- tetragonal UTcNi2 (P4/mmm): r²SCAN mean Bader basin volume (U) 17.2 Å³, mean Bader basin volume (Tc) 15.2 Å³, mean Bader basin volume (Ni) 12.2 Å³
- orthorhombic Hf2TiNi4Si4 (Immm): r²SCAN mean Bader basin volume (Hf) 12.6 Å³, mean Bader basin volume (Ti) 10.9 Å³, mean Bader basin volume (Ni) 12.8 Å³, mean Bader basin volume (Si) 15.5 Å³
- Na3LiP2O7 (C2221): HSE computed least direct gap 7.04 eV, computed band gap with spin-orbit coupling 6.93 eV
- alpha-Sm2S3 (Pnma): r²SCAN shear modulus 40.4 GPa, Young's modulus 104 GPa, Poisson ratio 0.29, density 5.75 g/cm³, hydrostatic bulk modulus 82.7 GPa, universal anisotropy index 0.20 [experiment: density = 5.87 g/cm³ (type A)]
- tetragonal Hf5NbRh4 (P4/mmm): r²SCAN colour CIELAB (L*) 76, colour CIELAB (a*) 4, colour CIELAB (b*) 11, colour CIELAB (C*) 12
- orthorhombic Ti2IrGa (Cmmm): r²SCAN quadrupole coupling size (Ga) 27.9 MHz, highest NQR line (Ga) 15.4 MHz
- monoclinic V2NiPd8 (C2/m): r²SCAN states at the Fermi level per eV per atom of its element (V 3d) 1.24, states at the Fermi level per eV per atom of its element (Ni 3d) 0.82, states at the Fermi level per eV per atom of its element (Pd 4d) 0.36
- hexagonal NbMnSn4 (P6_222): r²SCAN mean Bader basin volume (Nb) 16.7 Å³, mean Bader basin volume (Mn) 14.4 Å³, mean Bader basin volume (Sn) 25.2 Å³
- tetragonal Pd4Au3Sb (I4/mmm): r²SCAN field gradient Vzz (Pd) 5.03 ×10²¹ V/m², field gradient's asymmetry (Pd) 0.45, quadrupole coupling size (Pd) 80.2 MHz, highest NQR line (Pd) 23.2 MHz, field gradient Vzz (Sb) 6.32 ×10²¹ V/m², field gradient's asymmetry (Sb) 0.00
- triclinic Cs2Li2CoO4 (P-1): r2SCAN+U electron mass (at 3° from b) 16 m_e
- triclinic C22H30O6S2 (P-1): HSE computed least direct gap 2.78 eV, computed band gap with spin-orbit coupling 2.71 eV
- monoclinic KPaVO5 (C2/c): r²SCAN electrons per atom (filled shells, V 3d) 3.0, band centre from the valence band top (filled shells, V 3d) -4.58 eV, electrons per atom (filled shells, O 2p) 4.7, band centre from the valence band top (filled shells, O 2p) -4.78 eV
- tetragonal Hf5Mn4Ni (P4/mmm): r²SCAN computed band gap with spin-orbit coupling 0.00 eV
- tetragonal NiInTeO6 (P4_2nm): r2SCAN+U electrons per atom (filled shells, Te 5s) 0.7, band centre from the valence band top (filled shells, Te 5s) -9.77 eV, electrons per atom (filled shells, Te 5p) 1.2, band centre from the valence band top (filled shells, Te 5p) -5.60 eV, electrons per atom (filled shells, O 2p) 5.0, band centre from the valence band top (filled shells, O 2p) -2.78 eV
- hexagonal Ta3AsS3 (P6_3/m): r²SCAN mean Bader basin volume (Ta) 13.5 Å³, mean Bader basin volume (As) 20.1 Å³, mean Bader basin volume (S) 23.8 Å³
- orthorhombic CrCoNiRh (Pmmm): r²SCAN plasma frequency 4.72 eV, rms Fermi velocity 3.93 ×10⁵ m/s, resistivity times mean free path 9.53 ×10⁻¹⁶ Ω m², lowest plasma frequency 4.55 eV, highest plasma frequency 5.02 eV, resistivity times mean free path along best axis 8.84 ×10⁻¹⁶ Ω m²
- tetragonal Nb2Rh9Pd (P4/mmm): r²SCAN volume 14.3 Å³ per atom
- monoclinic Ba2PdCl6 (P2_1/c): r²SCAN r2SCAN gap without the coupling 1.96 eV
- tetragonal Sc3ZrO (P4/mmm): r²SCAN electrons per atom (filled shells, Sc 3d) 1.8, band centre from the Fermi level (filled shells, Sc 3d) -1.51 eV, electrons per atom (filled shells, Zr 4d) 3.2, band centre from the Fermi level (filled shells, Zr 4d) -1.22 eV, electrons per atom (filled shells, O 2p) 5.0, band centre from the Fermi level (filled shells, O 2p) -6.14 eV
- hexagonal Ca2LaAl6 (P6/mmm): r²SCAN nearest neighbours (Al–Al) 2.64 Å, nearest neighbours (Ca–Al) 3.27 Å, nearest neighbours (La–Al) 3.29 Å
- monoclinic Ag3SnP7 (P2_1/m): r²SCAN electrons per atom (filled shells, P 3p) 3.5, band centre from the valence band top (filled shells, P 3p) -4.41 eV
- orthorhombic TbBS3 (Pna2_1): r²SCAN bulk modulus 62 GPa
- rhombohedral Na4Y3MoO8 (R-3m): r2SCAN+U shifted to the HSE06 gap onset of direct absorption at 1 per μm 3.70 eV, computed onset above band gap 0.41 eV, onset of direct absorption at 10 per μm 5.26 eV, direct absorption at 589 nm 0.00 per μm, efficiency of an ideal solar cell 0.5 μm thick by direct absorption 0.6 %
- tetragonal FeCoPt2 (I4/mmm): r²SCAN energy of formation -0.29 eV per atom
- rock salt YP: r²SCAN interband ε2 (3 eV) 8.9, interband ε2 (5 eV) 8.6
- hexagonal Y3SnN2 (P6_3/mmc): r²SCAN nearest neighbours (Y–N) 2.38 Å, nearest neighbours (Y–Sn) 3.24 Å
- tetragonal La2MgGa (P4/mmm): r²SCAN site moments (La) 0.03 μB
- monoclinic Sc6SnAs2Te3 (C2/m): r²SCAN plasma frequency 3.14 eV, rms Fermi velocity 4.61 ×10⁵ m/s, resistivity times mean free path 24.2 ×10⁻¹⁶ Ω m², lowest plasma frequency 2.44 eV, highest plasma frequency 3.59 eV, resistivity times mean free path along best axis 18.8 ×10⁻¹⁶ Ω m²
- hexagonal Nb4GaC2As (P-6m2): r²SCAN states at the Fermi level per eV per atom of its element (Nb 4d) 0.52, states at the Fermi level per eV per atom of its element (Ga 4s) 0.020, states at the Fermi level per eV per atom of its element (Ga 4p) 0.18, states at the Fermi level per eV per atom of its element (C 2p) 0.075, states at the Fermi level per eV per atom of its element (As 4s) 0.028, states at the Fermi level per eV per atom of its element (As 4p) 0.11
- tetragonal Co2Pt2GeSi (P4mm): r²SCAN interband ε2 (3 eV) 15, interband ε2 (5 eV) 11
- tetragonal Hf2MoAu (P4/mmm): r²SCAN states at the Fermi level 0.72 per eV per atom
- tetragonal Li2S2 (P4_2/mnm): r²SCAN volume 19.4 Å³ per atom